Computed values

According to rev-vdW-DF2, O adatom on Ru(0001) with 3.1 Me-amd per nm² preadsorbed (1.59 nm² cell, Me-amd: N,N'-dimethylacetamidinate) has a shortest O-Ru distance (adsorbate O, surface Ru) of 2.00 Å.